Comparing methods with experiment: density

U2Cu3Al (P63/mmc)
- calculated, r2SCAN: 11.56 g/cm³
- lab: 12.19 g/cm³ (MgZn2 type, pycnometry)
- lab: 12.48 g/cm³ (MgZn2 type, X-ray)

LuMn2O5 (Pbam)
- calculated, r2SCAN: 7.17 g/cm³
- calculated, r2SCAN+U: 7.1 g/cm³
- lab: 7.05 g/cm³ (X-ray)

BaAg2Sn2 (I4/mmm)
- calculated, r2SCAN: 7.25 g/cm³
- calculated, PBE: 7.09 g/cm³
- calculated, PBEsol: 7.541 g/cm³
- lab: 7.47 g/cm³ (ThCr2Si2 type, X-ray density, X-ray diffraction)

NiSiF6·6H2O (R-3)
- calculated, r2SCAN+U+rVV10: 2.32 g/cm³
- lab: 2.134 g/cm³ (298 K)
- lab: 2.109 g/cm³ (single crystal, trigonal crystals)
- lab: 2.13 g/cm³ (trigonal)